PBEsol+DMFT run on Mo2WB2 (P4/mbm) finished: maximum PM-phase persistent d-shell moment = 0.048 μB, largest instantaneous d-shell magnetic moment = 1.711 μB, mass enhancement factor = 1.057
sX-LDA run on Cs2NaAsBr6 (Fm-3m), on the lattice of Cs2NaInBr6 finished: calculated direct band gap = 3.075 eV
MS-PBEl run on L12 AuNi3 finished: cell volume per atom = 12.1 Å³ per atom
GGA-PBEsol run on BaZnSiGe2 (I4mm) (remark: doubtful) finished: free-carrier plasma energy in the c direction = 2.261 eV, ρ × λ parallel to the c axis = 63.71 10⁻¹⁶ Ω m²
r2SCAN+SOC run on HfNbV2C4 (Cmmm) finished: formation enthalpy = -0.63 eV per atom
PET-OMAD-S (machine-learned potential) run on BaHgO2 (P6_3/mmc) finished: direction-averaged lattice contribution to the thermal conductivity at 300 K = 6.603 W/(m·K), phonon thermal conductivity perpendicular to the c-axis at 300 K = 5.398 W/(m·K), lattice thermal conductivity parallel to c (300 K) = 9.015 W/(m·K), mean phonon thermal conductivity κ_ph at 300 K, excluding phonon-isotope scattering = 6.639 W/(m·K)
HSE run on Sr3PbSe4 (Pmmm) (remark: without LO-TO splitting) finished: highest optical phonon frequency at Γ = 157 cm⁻¹
TASK run on Tl3H2F (Immm), at 1.5 GPa finished: calculated VBM–CBM gap = 0.00 eV
GGA-PBEsol run on Hf2N2S (Immm), on the lattice of Hf2N2Se finished: calculated direct band gap = 2.050 eV
MS2 run on Y2PtO2 (I4/mmm) (remark: doubtful) finished: DOS near E_F (about ±0.2 eV) = 0.011 states/eV per atom
MACE-MPA-0 (machine-learned potential) run on Hf2SiP3 (P-4m2) finished: bulk modulus B_0 = 146 GPa
GGA-PBEsol run on Hf3ZrB4 (Cm) finished: bulk modulus B_0 = 195 GPa
GGA-PBEsol run on In2BP3 (I-4m2) finished: single-crystal elastic constant C33 = 155.1 GPa, single-crystal elastic constant C44 = 48.47 GPa, polycrystalline Poisson's ratio ν (Hill average) = 0.298, calculated Vickers hardness (empirical relation) = 6.057 GPa, isotropic aggregate V_P = 5.501 km/s, transverse sound velocity v_t of the polycrystalline aggregate = 2.953 km/s
r²SCAN run on YAlOSe2 (P4/nmm) finished: formation enthalpy = -2.13 eV per atom
AM05 run on MgPb2SnTe4 (P2/m) (remark: doubtful: the gap is so narrow that the bands may be crossed or inverted) finished: calculated VBM–CBM gap = 0.14 eV
MACE-MPA-0 (machine-learned potential) run on HfZnIn (P63/mmc) finished: shear modulus (VRH average) = 53.58 GPa, polycrystalline Young's modulus (Hill) = 135.3 GPa, single-crystal elastic constant C11 = 152.7 GPa, single-crystal elastic constant C12 = 57.22 GPa, single-crystal elastic constant C13 = 73.61 GPa, single-crystal elastic constant C33 = 140.0 GPa